Simulation summary

## rhombohedral KGeH$_3$ (R3m)
r²SCAN+rVV10 results
net moment: 0.00 μB per atom

## monoclinic TiNi$_2$Li$_2$O$_5$ (C2)
r²SCAN+U results
net moment: 0.00 μB per atom

## orthorhombic Ga$_2$S$_3$ (Pmmn)
r²SCAN+rVV10 results
net moment: 0.00 μB per atom

## Rb2BiInBr6 (P-1)
r²SCAN+rVV10 results
net moment: 0.00 μB per atom

## SnI2 (C2/m)
r²SCAN+rVV10 results
net moment: 0.00 μB per atom

## tetragonal ordered CdGe$_{0.5}$Si$_{0.5}$As$_2$ (I-4)
DD-RSH-CAM with spin-orbit coupling results
computed band gap: 1.04 eV

## Sc3SnB (Pm-3m)
a learned potential, quasi-harmonic to first order, on a structure that the potential relaxed and DFT didn't results
mean linear thermal expansion at 300 K by a learned potential: 9.3 10⁻⁶/K
mean linear thermal expansion from 300 to 1000 K by a learned potential: 10.1 10⁻⁶/K
mean Grüneisen parameter at 300 K by a learned potential: 1.35
thermal pressure coefficient at 300 K by a learned potential: 2.44 MPa/K
thermal expansion along a at 300 K by a learned potential: 9.3 10⁻⁶/K
thermal expansion along b at 300 K by a learned potential: 9.3 10⁻⁶/K

## cubic Th$_3$GaSe$_3$ (Pm-3m)
r²SCAN results
phonon-limited resistivity at 300 K along the best direction in r2SCAN: 30.80 μΩ cm
ratio of the highest to the lowest resistivity by direction in r2SCAN: 1
phonon-limited resistivity at 77 K by Ziman's formula in r2SCAN: 5.43 μΩ cm
rise of the phonon-limited resistivity with temperature at 300 K in r2SCAN: 0.35 % per K
Drude lifetime of the electrons at 300 K in r2SCAN: 25.4 fs
plasma energy in r2SCAN: 2.50 eV

## orthorhombic BaNaBr$_3$ (Pnma)
r²SCAN results
density: 4.32 g/cm³
energy above competing phases: 33 meV/atom
cohesive energy: 3.64 eV/atom

## orthorhombic SnNCl (Pmmn)
rev-vdW-DF2 results
net moment: 0.00 μB per atom

## fcc ScH$_2$
r²SCAN results
resistivity at 300 K of a square wire 8 nm wide in r2SCAN: 24.0 μΩ cm

## rhombohedral PaY$_2$BH$_4$ (R3m)
r²SCAN results
volume: 13.7 Å³ per atom

## trigonal TlSCl$_7$ (P3)
time-dependent LDA results
main peak of electron energy loss by TDDFT: 19.8 eV

## rhombohedral CuSb$_3$ (R-3m)
r²SCAN+rVV10 results
net moment: 0.00 μB per atom

## monoclinic NbS$_2$I$_2$ (C2/m)
r²SCAN+D4 results
volume: 29.5 Å³ per atom

## hexagonal Zn$_2$Pd$_3$Sr (P6/mmm)
r²SCAN results
resistivity at 300 K of a square wire 8 nm wide in r2SCAN: 9.2 μΩ cm

## CaSn3 (Pm-3m)
r²SCAN results
density: 6.17 g/cm³
energy above competing phases: 55 meV/atom
states at Fermi level: 0.22 per eV per atom
experimental value: density 6.01 g/cm³ (273 K)

## Li2SnAs2 (Cmc21)
r²SCAN results
density: 4.46 g/cm³
energy above competing phases: 39 meV/atom
cohesive energy: 2.90 eV/atom

## CdSb (Pbca)
r²SCAN+rVV10 results
mean electron mass: 0.16 electron masses
experimental value: electron mass 0.15 m_e (density-of-states)

## monoclinic ScAgCl$_4$ (P2/c)
r²SCAN+D4 results
volume: 24.0 Å³ per atom

## tetragonal AuCl (I4$_1$/amd), start: r²SCAN
G₀W₀@r²SCAN results
least direct gap by G0W0 from r2SCAN: 2.76 eV
excess of the least direct gap over the band gap by G0W0 from r2SCAN: 0.00 eV

## monoclinic Cs$_3$BN$_2$ (C2/c)
an independent-particle absorption spectrum (r²SCAN+rVV10, shifted to HSE06's gap) results
remark: by direct transitions alone, 0.54 eV above the indirect gap
photon energy at which absorption reaches 1 per μm: 3.22 eV

## RbSnSiH (P3m1)
HSE06 results
computed least direct gap: 1.55 eV
density: 3.71 g/cm³
energy above competing phases: 55 meV/atom

## monoclinic PdGe$_2$Se$_4$ (P2/m)
r²SCAN+rVV10 results
energy of formation: -0.33 eV per atom